1. clean TiN(100) surface, reaction WCl5 → WCl4* + Cl* at a full inhibitor layer of butanethiol (bound by BuSH → C4H9S* + ½ H2; 5.6 per nm²), lateral cell area 1.78 nm², under 10 Pa of gas: transition-state theory on optB88-vdW//r²SCAN+rVV10 (remark: not checked against measurements; from a constrained structure, not a true saddle; the inhibitors move aside, over an unknown barrier; the reference layer relaxed to a lower form; the top is only an upper limit; the top may be a constrained point on the way into the layer; with estimated vibrations) log10[k(400 °C)/s⁻¹] for the adsorbed precursor state reacting -8.9
2. bare amorphous HfO2, reaction HfCp(NMe2)3 → Hf(C5H5)(NMe2)2* + NMe2* (HfCp(NMe2)3 = (cyclopentadienyl)tris(dimethylamido)hafnium), 1.19 nm² cell: r²SCAN+rVV10 (remark: this method missed its lab check on barriers; one patch of a glass that a learned potential made) apparent barrier (transition state vs. separated reactants) -2.85 eV
3. OH-terminated amorphous SiO2 (4.1 OH nm⁻²), reaction O-H* + Ru(EtCp)2 → O-Ru(EtCp)* + EtCpH (Ru(EtCp)2 = bis(ethylcyclopentadienyl)ruthenium) at a full inhibitor layer of phenylphosphonic acid (bound by PhPO3H2 + OH* → PC6H6O3* + H2O; 3.4 per nm²), less one molecule per cell,, lateral cell area 1.45 nm², under 10 Pa of gas: transition-state theory on optB88-vdW//r²SCAN+rVV10 (remark: not checked against measurements; from a constrained structure, not a true saddle; one patch of a glass that a learned potential made; the slab has a lower form; with estimated vibrations) Arrhenius activation energy referenced to the adsorbed state at 250 °C 2.21 eV, log10[k(250 °C)/s⁻¹] for the adsorbed precursor state reacting -10.3, log10 of the reaction probability at 250 °C -19.6
4. bare (0001) face of ruthenium, reaction Ru(tmm)(CO)3 → Ru(tmm)(CO)2* + CO* (Ru(tmm)(CO)3 = tricarbonyl(trimethylenemethane)ruthenium) at a full inhibitor layer of butyl(dimethylamino)dimethylsilane (bound by SiMe2(nBu)(NMe2) → SiC8H20N* + ½ H2; 1.9 per nm²), lateral cell area 1.57 nm², under 10 Pa of gas: transition-state theory on optB88-vdW//r²SCAN+rVV10 (remark: not checked against measurements; from a constrained structure, not a true saddle; the inhibitors move aside, over an unknown barrier; the rate leaves out the wait in a deeper state, so may be far too fast; the top may be a constrained point on the way into the layer; with estimated vibrations) base-10 logarithm of the per-site net rate in s⁻¹ at 150 °C, assuming no competing reactions 1.3, base-10 logarithm of the per-site net rate in s⁻¹ at 250 °C, assuming no competing reactions 0.7, base-10 logarithm of the per-site net rate in s⁻¹ at 350 °C, assuming no competing reactions 0.4